| Formula | Symmetry | Theory | Remark | Result | measured |
|---|---|---|---|---|---|
| NbW2C2 | R-3m | Ziman's formula (on r²SCAN's electron-phonon coupling, with PBEsol's spin-orbit correction) | - | phonon-limited TCR at 300 K (r2SCAN, including any SOC correction) 0.387 % per K | - |
| cubic magnesium germanide | - | HSE06 | - | minimum vertical separation between the two lowest conduction bands near the CBM (HSE06, up to 5 eV) 0.49 eV | - |
| orthorhombic CaO$_{5}$Ti$_{2}$ | Pmmn | fully quasi-harmonic phonons in HSE06 (with r²SCAN's k-mesh correction) | - | directionally averaged coefficient of linear thermal expansion at 300 K from HSE06 within the full quasiharmonic approximation 10.7 ppm/K | - |
| tetragonal AuMg$_{2}$Pd$_{3}$(102) surface | P4/mmm | r²SCAN | - | surface energy per unit area 1.37 J/m2 | - |
| triclinic CdGe$_{2}$O$_{5}$ | P$\bar{1}$ | HSE06 | - | calculated E$_{g}$^dir 3.86 eV; calculated E$_{g}$^SOC 3.69 eV | - |
| LaNiTeO6 | C2 | r²SCAN | the magnetic order is undecided | magnetization M 0.11 μB per atom | - |
| monoclinic CuSb$_{3}$Sn$_{2}$ | Cc | r²SCAN+rVV10 | - | visible light transmission (VLT) at 200 nm film thickness 0.00 %; localised surface plasmon Q factor (−ε$_{1}$/ε$_{2}$) for 555 nm light 0.00; reflectivity at 555 nm 45 %; reflectivity difference ΔR between polarisations at λ = 555 nm 3 points | - |
| orthorhombic Hf$_{2}$OZr | Cmmm | r²SCAN | - | room-temperature resistivity 24.4 μΩ-cm | - |
| orthorhombic Si$_{3}$Y$_{2}$ | Imm2 | r²SCAN | - | mean atomic volume 21.5 A^3/atom | - |
| monoclinic La$_{3}$Mg$_{7}$Tl$_{4}$ | C2/m | r²SCAN | - | B$_{0}$ 47 GPa | - |
| orthorhombic AlNTi$_{3}$ | Cmcm | isotropic Eliashberg theory in r²SCAN | - | superconducting critical temperature T$_{c}$ from the isotropic Eliashberg equations 0.0 K | - |
| gamma-tellurium dioxide | - | HSE06 | - | calculated E$_{gap}$ 4.25 eV | TeO2 (amorphous): optical gap = 3.44 eV |